NbWS2Se2 (C2/m) by rVV10 => formation energy per atom -0.82 eV per atom
Na2CdSiSe2S2 (C2) by PET-OMAD-S (machine-learned potential) => formation energy per atom -0.84 eV per atom
Sr2Pd4InGa (C2/c) by r2SCAN meta-GGA => formation energy per atom -0.72 eV per atom
Ba5V5O14 (P-3m1) by OFR2 (remark: doubtful: it includes the strain energy of another functional's geometry) => formation energy per atom -2.83 eV per atom